DFT results

rock-salt TiN (space group Fm-3m), (110) surface, 4.5 Å film | PBE | work function Φ 3.2 eV; vs expt.: TiN (Fm-3m): work function = 3.74 eV (approximate value)
In3GaAl2As2Sb4 (space group C2) | LDA (remark: doubtful: it includes the strain energy of another functional's geometry) | energy relative to the composition-weighted average of In2AlAsSb2 and Ga2AlAsSb2 in their F222 forms 3.268 meV/atom
Y2Sc2AlInN6 (space group No. 10) | r2SCAN0 (remark: doubtful: it includes the strain energy of another functional's geometry) | energy relative to the composition-weighted average of YScInN3 and YScAlN3 in their P2/m forms 55.59 meV/atom
ZrSiO4 (space group No. 141), (110) slab, 7.0 Å film | RPBE | electron affinity χ 3.5 eV
V2CN (space group No. 123), W dopant on a vanadium site (next to 4 C and 2 N), 1 in 16 | PBE | electronic density of states near the Fermi level (within about 0.4 eV) 0.696 states/eV per atom
SnSi2Ge3 (space group P3m1) | MACE-MPA-0 (machine-learned potential) | C44 28.14 GPa
ThCo2Si2 (space group No. 139), (100) slab, 8.0 Å film | r2SCAN (remark: doubtful: it includes the strain energy of another functional's geometry) | surface formation energy 1.9 J/m2
Ga6AsSb5 (space group No. 8) | PET-OMat-S (machine-learned potential) | mean atomic volume 29 Å^3/atom
WGeSi, (100)-oriented film, about 8 Å thick, with Ta for the outermost Ge | PBE | work function Φ 4.4 eV
monoclinic Cu2GeS3, (010) slab, 5.7 Å film | PBE (remark: doubtful) | work function Φ 5.1 eV
TiGeSi (space group C2/c) | LDA | electronic density of states near the Fermi level (within about 0.2 eV) 0.366 states/eV per atom
WMoSi4 (space group C2/m), (100) surface, 7.9 Å film | PBE | work function Φ 4.5 eV